Computed values

LDA predicts that In2 Rh1 (#225) has an atomic volume of 20.1 Å3/atom.

mBEEF predicts that KHS (R3m) has an atomic volume of 24.0 Å3/atom.

r2SCAN gives Co3 Fe1 Ge1 (#63) an atomic volume of 11.5 Å3/atom.

r2SCAN predicts that Br7 Cs1 Lu1 Y1 (#38) has an atomic volume of 35.6 Å3/atom.